Simulation summary

Compound	Case	Functional	Remark	Result
solid Nd(C5H4SiMe3)3 (C5H4SiMe3 has SMILES C[Si](C)(C)c1cc[cH-]c1)	Pbca molecular crystal, 8 f.u. per primitive cell	rev-vdW-DF2	this method missed its lab check on differences between like compounds; this functional's sublimation energies depend on the pseudopotentials	static sublimation energy (no vibrations) 153.0 kJ/mol; sublimation enthalpy at 298 K (estimated as the static energy minus 2RT) 148.0 kJ/mol; energy to separate the crystal into unrelaxed molecules 165.5 kJ/mol; energy change of a free molecule on relaxing from its shape in the crystal -12.5 kJ/mol
solid Os(C10H16)(cod) (C10H16 has SMILES C=C[CH-]CCC(C)=C([CH2-])C)	molecular crystal, space group Pbca, 8 formula units per primitive cell, hypothetical packing copied from the Ru analogue	rev-vdW-DF2	this method missed its lab check on differences between like compounds; this functional's sublimation energies depend on the pseudopotentials	static sublimation energy (no vibrations) 117.1 kJ/mol; sublimation enthalpy at 298 K (estimated as the static energy minus 2RT) 112.2 kJ/mol; energy to separate the crystal into unrelaxed molecules 120.1 kJ/mol; energy change of a free molecule on relaxing from its shape in the crystal -2.9 kJ/mol
solid C12H28GeN2S2Se (SMILES CN(C)CC(C)(C)[S][Ge]1([Se-])[S]C(C)(C)C[N+]1(C)C)	molecular crystal, space group P21/c, 4 formula units per primitive cell	r2SCAN+rVV10//rev-vdW-DF2	the same calculation in rev-vdW-DF2 missed its lab check on differences between like compounds	static sublimation energy (no vibrations) 145.5 kJ/mol; sublimation enthalpy at 298 K (estimated as the static energy minus 2RT) 140.6 kJ/mol
sublimation In2(C12H27O4Si)2(Me)4(s) → In2(C12H27O4Si)2(Me)4(g) (C12H27O4Si has SMILES CC(C)(C)O[Si]([O-])(OC(C)(C)C)OC(C)(C)C)	molecular crystal, space group Pnn2, 2 formula units per primitive cell, hypothetical packing copied from the Al analogue	rev-vdW-DF2	this method missed its lab check on differences between like compounds; the real compound may be bridged, and far less volatile; this functional's sublimation energies depend on the pseudopotentials	static sublimation energy (no vibrations) 163.0 kJ/mol; sublimation enthalpy at 298 K (estimated as the static energy minus 2RT) 158.0 kJ/mol; energy to separate the crystal into unrelaxed molecules 170.1 kJ/mol; energy change of a free molecule on relaxing from its shape in the crystal -7.1 kJ/mol
solid Ta(C15H28N3)2(C3H9NSi)(NMe2) (C15H28N3 has SMILES CN(C)C(=NC1CCCCC1)[N-]C1CCCCC1, C3H9NSi has SMILES C[Si](C)(C)[N-2])	molecular crystal, SG P21/c, 4 f.u./primitive cell	r2SCAN-D4//rev-vdW-DF2	the same calculation in rev-vdW-DF2 missed its lab check on differences between like compounds	static sublimation energy (no vibrations) 163.0 kJ/mol; sublimation enthalpy at 298 K (estimated as the static energy minus 2RT) 158.0 kJ/mol; D4 dispersion part of the static sublimation energy 123.2 kJ/mol
solid Sr(C11H14F6NO3)2 (C11H14F6NO3 has SMILES CCOCCOCCN=C(C=C([O-])C(F)(F)F)C(F)(F)F)	molecular crystal, sp. gr. P21, primitive cell with 4 formula units, hypothetical packing borrowed from the Ba analogue	rev-vdW-DF2	this method missed its lab check on differences between like compounds; this functional's sublimation energies depend on the pseudopotentials	static sublimation energy (no vibrations) 166.1 kJ/mol; sublimation enthalpy at 298 K (estimated as the static energy minus 2RT) 161.1 kJ/mol; energy to separate the crystal into unrelaxed molecules 198.1 kJ/mol; energy change of a free molecule on relaxing from its shape in the crystal -32.0 kJ/mol
solid Fe(C7H7O2)(C5H5) (C7H7O2 has SMILES COC([O-])=C1C=CC=C1)	molecular crystal, SG P21/c, 8 f.u./primitive cell	r2SCAN+rVV10//rev-vdW-DF2	the same calculation in rev-vdW-DF2 missed its lab check on differences between like compounds	static sublimation energy (no vibrations) 109.6 kJ/mol; sublimation enthalpy at 298 K (estimated as the static energy minus 2RT) 104.6 kJ/mol
solid Fe(C14H14O2) (C14H14O2 has SMILES c1cc2[c-](c1)COCc1ccc[c-]1COC2)	molecular crystal, SG P21/c, 8 f.u./primitive cell	r2SCAN+rVV10//rev-vdW-DF2	the same calculation in rev-vdW-DF2 missed its lab check on differences between like compounds	static sublimation energy (no vibrations) 118.3 kJ/mol; sublimation enthalpy at 298 K (estimated as the static energy minus 2RT) 113.4 kJ/mol
the sublimation 1/2 In2(NHtBu)2(NMe2)4(s) → InC8H22N3(g)	molecular crystal, space group P21/c, 2 formula units per primitive cell, hypothetical packing copied from the Al analogue	r2SCAN+rVV10//rev-vdW-DF2	the same calculation in rev-vdW-DF2 missed its lab check on differences between like compounds; the real compound may be bridged, and far less volatile	static sublimation energy (no vibrations) 190.0 kJ/mol; sublimation enthalpy at 298 K (estimated as the static energy minus 2RT) 185.1 kJ/mol
solid Fe(C11H16O2)(CO)3 (C11H16O2 has SMILES CC(C)(C)C(=O)OC1=CC=CCC1)	molecular crystal, SG P21/c, 4 f.u./primitive cell	rev-vdW-DF2	this method missed its lab check on differences between like compounds; this functional's sublimation energies depend on the pseudopotentials	static sublimation energy (no vibrations) 112.3 kJ/mol; sublimation enthalpy at 298 K (estimated as the static energy minus 2RT) 107.3 kJ/mol; energy to separate the crystal into unrelaxed molecules 117.4 kJ/mol; energy change of a free molecule on relaxing from its shape in the crystal -5.1 kJ/mol
sublimation Hf2(C8H14NO2)2(OiPr)6(s) → Hf2(C8H14NO2)2(OiPr)6(g) (C8H14NO2 has SMILES COCCN=C(C)C=C(C)[O-])	molecular solid, space group P-1, 1 formula unit in the primitive cell, assumed isostructural with the zirconium analog	r2SCAN-D4//rev-vdW-DF2	the same calculation in rev-vdW-DF2 missed its lab check on differences between like compounds	static sublimation energy (no vibrations) 167.0 kJ/mol; sublimation enthalpy at 298 K 164.3 kJ/mol; D4 dispersion part of the static sublimation energy 126.2 kJ/mol
solid Cr(C13H19)2 (C13H19 has SMILES C=C(C)[CH-]C1=CCC2CC1C2(C)C)	molecular solid, SG P212121, 8 f.u./primitive cell	rev-vdW-DF2	this method missed its lab check on differences between like compounds; this functional's sublimation energies depend on the pseudopotentials	static sublimation energy (no vibrations) 134.4 kJ/mol; sublimation enthalpy at 298 K (estimated as the static energy minus 2RT) 129.4 kJ/mol; energy to separate the crystal into unrelaxed molecules 138.1 kJ/mol; energy change of a free molecule on relaxing from its shape in the crystal -3.7 kJ/mol